Calculated properties

α-quartz SiO₂(0001) surface with 9.7 geminal silanols/nm², band of the bend of OH bonded to Si (mixed with the rock of CH3 bonded to Si; the lower in wavenumber of 2 such; one mode per cell) at the reacting site after the step O-H* + SiMe3(NMe2) → O-SiMe3* + HNMe2, lateral cell size 1.4 nm² | rev-vdW-DF2 (remark: such values missed their lab check in r2SCAN+rVV10; the product may have lower forms) | harmonic frequency: 839 cm-1